Simulation summary

- Sc3Te (010) surface (space group Cmcm): r2SCAN+rVV10 vacuum work function 3.79 eV
- Cu2NaS2 (0001) surface (space group P-3m1): r2SCAN vacuum work function 5.43 eV
- Cu3LaSi2 (001) surface (space group C2/m): r2SCAN vacuum work function 2.25 eV
- Ni5B2 (201) surface (space group C2/c), nonmagnetic calculation: PBEsol vacuum work function 5.11 eV
- Cu3Mg (121) surface (space group Pmmn): r2SCAN vacuum work function 4.14 eV
- CoAg2O5 (11-1) surface (space group C2/c): r2SCAN vacuum work function 6.38 eV
- CuPtSbS2 (space group Pnma), (100) surface: r2SCAN+rVV10 vacuum work function 5.27 eV
- MgPr2Sb4 (113) surface (space group P-4m2): r2SCAN+rVV10 vacuum work function 4.03 eV
- Zn2GdLiGe2 (0001) surface (space group P-3m1): r2SCAN vacuum work function 3.35 eV
- Ir4Sc5Si10 (110) surface (space group P4/mbm): r2SCAN vacuum work function 3.81 eV
- BeRu2W (331) surface (space group Fm-3m): r2SCAN vacuum work function 4.71 eV
- CuLaSi (10-12) surface (space group P63/mmc): PBEsol vacuum work function 3.41 eV